Simulation summary

## Ir4Mg3Zr in P4/mmm, neutral Mg vacancy defect (Vac_{Mg}) (site 3 of 3), calculated in a cell of 32 atoms
HSE12s results
mean density of states in a window of roughly ±0.4 eV centred on E_F: 0.327 states/eV per atom

## tetragonal O3W in P4/nmm, Hf dopant on a W site (Hf_{W}), 25% Hf-doped
r2SCAN results
remark: doubtful
total magnetic moment per cell: 2 μB
largest single-site spin moment (m_max): 0.714 μB

## Ba3O5Si in P-43m, Bi dopant on a Si site (Bi_{Si}), site fraction 1/4
AM05 results
remark: doubtful: it includes the strain energy of another functional's geometry
energy of substitution: 7.7 eV

## CrFe2Ni9 in P4/mmm, Mo dopant on a Fe site (Mo_{Fe}), site fraction 1/8
PBEsol results
unit-cell parameter a: 3.498 angstrom
lattice parameter c: 10.51 angstrom
average of the 12 shortest interatomic distances from the doping site: 2.492 angstrom
change in average atomic volume: 0.774 %

## Y3Ag2Al in P4/mmm, (110) surface, 5.0 Å film
PBEsol results
work function φ: 3.3 eV

## GeO8Sc4 in C2/m, (1 0 0) face, film thickness 10.1 Å
HISS results
calculated minimum direct energy gap: 6.648 eV

## Pb3Sn2S3Te2 in Cm, P substituting for S (next to 5 Pb and 1 Sn), 1 in 9
optPBE-vdW results
remark: doubtful: it includes the strain energy of another functional's geometry
energy of substitution: 1.7 eV

## CrN6Ti5 in C2/m
PBEsol results
remark: not the ground state
atomic volume: 9 Å³ per atom

## Ag2Li2P2Sr in R-3m, (10-11) face, film thickness 11.0 Å
PBEsol results
E_vac − E_VBM: 3.4 eV

## Nb3Pt2Ta3 in R32
MACE-MPA-0 (machine-learned potential) results
atomic volume: 17 Å³ per atom

## PtRhSi in F-43m, Au dopant on a Pt site (Au_{Pt}), site fraction 1/8
r2SCAN results
unit-cell parameter a: 5.632 angstrom
average of the 4 shortest interatomic distances from the doping site: 2.499 angstrom
change in average atomic volume: 0.641 %

## SSe3Sn2 in P2/m, atomically thin sheet, 1 monolayer
r2SCAN+D3(BJ) results
calculated minimum direct energy gap: 1.274 eV

## Fe2PtPdNi2 in P4/mmm
r2SCAN results
E_form: -0.1 eV/atom

## F3Tl in Pnma
r2SCAN results
E_form: -2.0 eV/atom
observed: formation enthalpy -136.9 kcal/mol (298 K)

## Al2CoCuIr2Ti2 in P-4m2, neutral Ir vacancy defect (Vac_{Ir}) (site 2 of 2), 32-atom simulation cell, with respect to the elemental phases
PBEsol results
formation energy: 2.6 eV

## BaInP in Pnma, (1 0 0) face, film thickness 7.6 Å
PBEsol results
work function φ: 3.3 eV